Simulation summary

## amorphous SiO<sub>2</sub> surface with 4.1 OH groups per nm², band of the O-H stretch of weakly hydrogen-bonded OH bonded to Si (one mode per cell) at the reacting site before the step O-H* + (O)2MoCl3* → (O)3MoCl2* + HCl (earlier: MoCl5 binds at O-H and loses Cl as HCl, then the grafted group loses Cl as HCl to another O-H), computational cell 1.5 nm² in area
DFT (PBEsol) results
remark: not checked against measurements; one small patch, and a learned potential made the glass
IR intensity per cell with the field normal to the surface: 63 km/mol